First-principles data

formula  symmetry  method  result
RhHoGe  Pnma, #62  r²SCAN  volume 18 Å³ per atom
Cu2ZnGeTe2S2  C2  an independent-particle absorption spectrum (r2SCAN, shifted to HSE06's gap)  calculated height of the onset of absorption above the band gap 0.04 eV; birefringence at 589 nm 0.773; refractive index at 589 nm 3.33